First-principles data

When a Ru atom (in C8H8O2Ru; bonded to 6 C, and to 2 Ru of the surface) of reacted tricarbonyl(1,3-cyclohexadiene)ruthenium (split into C8H8O2Ru (on Ru) and CO (on Ru)) on bare Ru(0001) (coverage 0.99 per nm²) is calculated with r2SCAN on r2SCAN+rVV10 geometries (remark: other products may be lower), the net Bader charge of the ruthenium atom in the ground state is 0.52 e, the final-state partial charge on Ru from Bader analysis, including the charge of the core hole is 0.15 e and the core-hole-induced increase in the adsorbate's Bader electron count (overestimates CT) is 1.00.